Simulation summary

With r2SCAN, we obtain for Hf4Zr2C3O2 (space group C2) a Zr–neighbour distance averaged over the 5 closest atoms of 2.313 angstrom and a Hf–neighbour distance averaged over the 5 closest atoms of 2.285 angstrom.